Computed values

- (101) surface of α-cristobalite SiO2 with a single-silanol density of 4.9 nm⁻², N atom (in C10H26HfN3; bonded to H, C and Hf; accepting an H bond from O) of the adsorbed product of the step O-Hf(NEt2)3* → O-Hf(NHEt)(NEt2)2* + CH2=CH2 (earlier: Hf(NEt2)4 binds at O-H and loses NEt2 as HNEt2), at a coverage of 0.61/nm²: PBEsol ΔSCF on r2SCAN+rVV10 geometries (remark: not checked against measurements; the product may have lower forms) N 1s binding-energy shift relative to gas-phase Hf(NEt2)4 (N bonded to 2 C and Hf) 0.46 eV
- hydroxylated (001) face of monoclinic-phase HfO2 bearing 7.6 bridging OH groups per square nanometer, N atom (in C4H12HfN2; bonded to 2 C and Hf, and to Hf of the surface) of the adsorbed product of the step O-H* + O-Hf(NMe2)3* → (O)2Hf(NMe2)2* + HNMe2 (earlier: Hf(NMe2)4 binds at O-H and loses NMe2 as HNMe2), at a coverage of 0.95/nm²: r2SCAN ΔSCF on r2SCAN+rVV10 geometries (remark: not checked against measurements; the product may have lower forms) N 1s core-electron binding energy shift (ΔCEBE) relative to N coordinated by 2 C and one Hf in the free TDMAH molecule 0.05 eV, ΔBE_initial(N 1s) relative to N bound to 2 C and Hf in gas-phase TDMAHf 0.98 eV, screening component of ΔE_B(N 1s) vs. N bound to 2 C and Hf in TDMAH vapor -0.93 eV